DFT results

fluorinated monoclinic HfO₂(001) surface with 7.6 bridging F atoms per nm², Hf atom (bonded to 4 Cl, and to O and F of the surface) of intact adsorbed HfCl4, areal coverage of 0.95 per square nanometer
functional: HSE06 ΔSCF on r2SCAN+rVV10 geometries
remark: its lab check passed, but had no case like this; one of several forms of this termination; the surface is metastable, as it has a lower form; less sure for a transition metal in a compound
XPS chemical shift of Hf 4f7/2 from the substrate component: 0.49 eV